[r2SCAN] MgTa₃Fe₈ (P3m1, no. 156): lattice constant a = 4.853 Å, lattice constant c = 7.906 Å
[HSE06] UBN (Cmcm), (100) surface, 7.1 Å film: work function = 3.53 eV
[PET-MAD-S 1.6+D3(BJ) (machine-learned potential)] CuInSnTe₃Se (P1, no. 1): energy of mixing from CuInSnTe4 and CuInSnSe4 in the I-4 structure = 6.389 meV/atom
[mBEEF] SrO₂(010) slab (C2/c, no. 15), 3.8 Å thin film: electron affinity = 1.83 eV
[HSE06+D3(BJ)] SiS₂ (P2₁/c, no. 14), point defect In_Si, 25% In substitution: calculated widest gap near the Fermi level = 2.144 eV, calculated gap between filled and empty levels = 1.042 eV, net spin moment of the cell = 1 μB, largest spin moment on one atom = 0.367 μB
[PBEsol] Zr₃W₂ (Fmmm, no. 69) (remark: doubtful: it relaxed to a cell whose proportions differ from the given one's by over 8%): density of states within about 0.4 eV of the Fermi level = 1.405 states/eV per atom
[r2SCAN+SOC] YSc₂Rh₃ (P4/mmm, no. 123), point defect Sc_Y⁰, 24-atom supercell: density of states within about 0.4 eV of the Fermi level = 0.413 states/eV per atom
[mBEEF] Pt7Cu (Fm-3m), Pb substituting for Pt (next to 2 Cu and 10 Pt), 14.3% Pb: density of states within about 0.4 eV of the Fermi level = 0.659 states/eV per atom
[SevenNet-l3i5 (machine-learned potential)] Tl₂CdGeS₄(001) slab (I-42m, no. 121), 13.0 Å thin film: surface energy = 0.53 J/m²
[r2SCAN] Cd₂HgSe₃ (R3, no. 146), point defect Au_Cd (site 1 of 2), 1 out of 8 (remark: doubtful): net spin moment of the cell = 0.481 μB, largest spin moment on one atom = 0.105 μB
[HISS] Mo₂CSi(11-20) slab (P-6m2, no. 187), 5.9 Å thin film: work function = 4.00 eV
[PBEsol] ZrAuGe₂ (P4/nmm, no. 129), point defect Si_Ge (next to 4 Ge and 4 Zr), 1 out of 16: density of states within about 0.4 eV of the Fermi level = 0.438 states/eV per atom
[N12] InSb₃Se₆(010) slab (P2₁/m, no. 11), 6.1 Å thin film: ionization energy = 4.36 eV
[PBEsol+DMFT] Ni5SiSe2 (I4/mmm): largest lasting moment of a d shell in the paramagnet = 0.088 μB, largest instantaneous moment of a d shell = 1.023 μB, mass enhancement of the quasiparticles = 1.345
[r2SCAN] La₂Ti₂SiO₉ (C2/m, no. 12), point defect Cd_Ti (site 1 of 2), 1 out of 4: substitution energy = 10.47 eV
[PBEsol] Ti₂NbIn(001) slab (Cmcm, no. 63), 4.7 Å thin film (remark: doubtful: the cells may differ in a second way, such as a distortion that only some of them made, so their differences needn't come from the stated change): density of states within about 0.2 eV of the Fermi level = 1.311 states/eV per atom
[LDA] C15 TiCr₂, point defect Si_Cr, 1 out of 16: density of states within about 0.4 eV of the Fermi level = 0.845 states/eV per atom
[GAM] TiSn₂(010) slab (Fddd, no. 70), 4.8 Å thin film: calculated band gap = 0.00 eV
[PBEsol+U] Mn₂CoAl (F-43m, no. 216), point defect Sb_Al, 25% Sb substitution (remark: doubtful: the cell isn't fully relaxed): net spin moment of the cell = 38.71 μB, largest spin moment on one atom = 4.230 μB
[HSE06] SnSi₃ (P1, no. 1): formation energy = 0.26 eV per atom
[r2SCAN] Ir₂CoGa₄ (R-3m, no. 166), point defect Co_Ga⁰ (13-fold site), 28-atom supercell: mean outward shift of the defect site's first shell of neighbours = -0.014 Å, largest shift of a host atom = 0.035 Å
[optB88-vdW] Au₅GaSn₄ (P1, no. 1), point defect Sn_Au⁰ (site 5 of 5), 30-atom supercell: density of states within about 0.4 eV of the Fermi level = 0.395 states/eV per atom
[HSE06] ZrS (P4/nmm, no. 129), point defect W_Zr, 5% W substitution: density of states within about 0.4 eV of the Fermi level = 0.408 states/eV per atom
[rVV10] Ge₂Bi₂S₅ (P-3m1, no. 164) (remark: doubtful): hole mass (harmonic mean over directions) = 0.354 m_e
[PBEsol] TlInF₃(110) slab (C2/m, no. 12), 8.4 Å thin film: electron affinity = 3.47 eV
[PBEsol] BiSb₃Si₆S₁₈ (P3, no. 143): volume = 25.4 Å³ per atom
[r2SCAN] Pd₂ZnIn (Fm-3m, no. 225): formation energy = -0.56 eV per atom
[r2SCAN] Sc2CoAl3 (P63/mmc), (10-10) surface, 13.6 Å film: surface energy = 1.53 J/m²
[r2SCAN] Hf₃TaS₇Se (P3m1, no. 156): density of states within about 0.4 eV of the Fermi level = 0.220 states/eV per atom
[HSEsol] Fr₂ScInCl₆ (Fm-3m, no. 225): calculated smallest direct gap = 3.894 eV
[HSE06] ZrMoO₄(110) slab (I4₁/amd, no. 141), 3.5 Å thin film: calculated band gap = 1.97 eV
[PET-MAD-S 1.6 (machine-learned potential)] CaMgRh2Ge2 (C2/m), neutral Ca vacancy, 24-atom cell, from the pure elements: formation energy = 3.56 eV